Within PET-OMat-S (machine-learned potential), zirconium platinum gallium phosphide (Zr2Pt2GaP) in I-42d is found to have a volume per atom of 19 Å^3/atom. Within r2SCAN+D3(BJ), C5Bi4 in R3c is found to have a volume per atom of 18 Å^3/atom.